DFT results

Task: estimate the TASK on r2SCAN geometries result for rutile-phase GeO₂ (space group P42/mnm) with 6.25% of the Ge atoms replaced by Mo (2.2×10²¹ cm⁻³) (periodic dopants in charge state q = 0, undoped lattice parameters from r2SCAN, w/o SOC) (remark: not checked against measurements).
Answer: share of the conduction band edge on Mo 0.9 % and spin splitting of the conduction band edge (minority minus majority) 0.037 eV